DFT results

According to DFT-PBE, ordered PbSe0.4Te0.6 [R3m] has a volumetric mass density of 6.018 g/cm3, a mean nearest-neighbour (NN) spacing of 3.000 Å, a unit cell dimension a of 4.468 Å, a lattice parameter c of 75.50 Å and an average Pb-site bond length (4 nearest neighbors) of 3.127 Å.

Experiment gives Be5 Zr1 (P6/mmm) a density of 3.598 g/cm³ (X-ray density) and a = 4.564, c = 3.485 Å (CaCu5 type). According to DFT-PBE, Be5 Zr1 [P6/mmm] has a volumetric mass density of 3.629 g/cm3, a mean nearest-neighbour (NN) spacing of 2.250 Å, a unit cell dimension a of 4.564 Å, a lattice parameter c of 3.457 Å and an average Zr-site bond length (18 nearest neighbors) of 2.787 Å.

At the DFT-PBE level, Co3 Fe3 Ga2 Ir2 [P4mm] shows a volumetric mass density of 11.43 g/cm3, a mean nearest-neighbour (NN) spacing of 2.514 Å, a unit cell dimension a of 2.929 Å, a lattice parameter c of 14.71 Å and an average Ir-site bond length (14 nearest neighbors) of 2.774 Å.

According to DFT-PBE, ordered K0.5Na3.5B2O5 [P1] has a volumetric mass density of 2.472 g/cm3, a mean nearest-neighbour (NN) spacing of 1.743 Å, a unit cell dimension a of 6.377 Å, a unit cell dimension b of 6.801 Å, a lattice parameter c of 6.889 Å and an average K-site bond length (4 nearest neighbors) of 2.661 Å.

At the DFT-PBEsol level, Ni3 O8 Pb2 Zr2 [I4/mmm] shows a volumetric mass density of 7.243 g/cm3, a mean nearest-neighbour (NN) spacing of 2.027 Å, a unit cell dimension a of 3.776 Å, a lattice parameter c of 28.97 Å and an average Pb-site bond length (4 nearest neighbors) of 2.275 Å.

At the DFT-PBEsol level, Ni4N [P-43m] shows a volumetric mass density of 8.014 g/cm3, a mean nearest-neighbour (NN) spacing of 1.733 Å, a unit cell dimension a of 3.722 Å and a mean first-shell distance at the Ni site of 1.733 Å.

In experiments on SrZrO3 (Pnma), the density is 5.48 g/cm³. At the DFT (r2SCAN) level, strontium zirconate [Imma] shows a volumetric mass density of 4.853 g/cm3, a mean nearest-neighbour (NN) spacing of 2.181 Å, a unit cell dimension a of 5.545 Å, a unit cell dimension b of 10.66 Å, a lattice parameter c of 5.250 Å and an average Sr-site bond length (4 nearest neighbors) of 2.354 Å.

At the DFT-PBEsol level, N2 Sc1 Y1 [P4/mmm] shows a volumetric mass density of 5.232 g/cm3, a mean nearest-neighbour (NN) spacing of 2.337 Å, a unit cell dimension a of 3.315 Å, a lattice parameter c of 4.675 Å and an average Y-site bond length (6 nearest neighbors) of 2.342 Å.

At the DFT-PBE level, Zr2SiGe [Pmmm] shows a volumetric mass density of 6.229 g/cm3, a mean nearest-neighbour (NN) spacing of 2.754 Å, a unit cell dimension a of 3.828 Å, a unit cell dimension b of 3.960 Å, a lattice parameter c of 4.980 Å and an average Zr-site bond length (12 nearest neighbors) of 3.025 Å.

In experiments on FePt (tetraferroplatinum, tetragonal, P4/mmm), the density is 15.16 g/cm³. At the DFT (r2SCAN) level, FePt [Pm-3m] (remark: not the ground state) shows a volumetric mass density of 14.69 g/cm3, a mean nearest-neighbour (NN) spacing of 2.641 Å, a unit cell dimension a of 3.050 Å and an average Pt-site bond length (8 nearest neighbors) of 2.641 Å.

At the DFT-PBEsol level, Al1 Cl2 P2 Sb1 [P2/m] shows a volumetric mass density of 3.548 g/cm3, a mean nearest-neighbour (NN) spacing of 2.374 Å, a unit cell dimension a of 4.868 Å, a unit cell dimension b of 3.916 Å, a lattice parameter c of 7.062 Å and a cell angle beta (conventional cell) of 101.8 °.

At the rev-vdW-DF2 level, Na2SnHfO4 [Cm] shows a volumetric mass density of 5.417 g/cm3, a mean nearest-neighbour (NN) spacing of 2.124 Å, a unit cell dimension a of 5.884 Å, a unit cell dimension b of 5.594 Å, a lattice parameter c of 7.585 Å and a cell angle beta (conventional cell) of 90.15 °.

Measurements on Ag2S (P21/c) find a density of 7310 kg/m³. According to DFT-PBEsol, silver sulfide [Pn-3m] has a volumetric mass density of 5.441 g/cm3, a mean nearest-neighbour (NN) spacing of 2.307 Å, a unit cell dimension a of 5.328 Å and an average Ag-site bond length (2 nearest neighbors) of 2.307 Å.

At the DFT (r2SCAN) level, O6 Pb1 Sr1 Ti2 [I4mm] shows a volumetric mass density of 6.579 g/cm3, a mean nearest-neighbour (NN) spacing of 2.044 Å, a unit cell dimension a of 5.534 Å, a lattice parameter c of 8.020 Å and an average Pb-site bond length (12 nearest neighbors) of 2.800 Å.

At the DFT-PBEsol level, Cr2 N3 W1 [P-6m2] shows a volumetric mass density of 10.49 g/cm3, a mean nearest-neighbour (NN) spacing of 2.054 Å, a unit cell dimension a of 2.752 Å, a lattice parameter c of 7.959 Å and an average Cr-site bond length (6 nearest neighbors) of 2.046 Å.

According to DFT-PBEsol, Mn2PI [R-3m] (remark: not the ground state) has a volumetric mass density of 6.413 g/cm3, a mean nearest-neighbour (NN) spacing of 2.464 Å, a unit cell dimension a of 3.691 Å, a lattice parameter c of 17.63 Å and an average I-site bond length (6 nearest neighbors) of 3.001 Å.